Simulation summary

Q: What does B3PW91 give for ordered GaTe$_{0.5}$S$_{0.5}$ (P$\bar{3}$m1) (P-3m1 order with 17% unlike pairs)?
A: The calculated VBM–CBM gap is 1.09 eV.

Q: What does rVV10 give for C$_{10}$H$_6$Te$_2$ (P$\bar{1}$)?
A: The calculated VBM–CBM gap is 1.78 eV.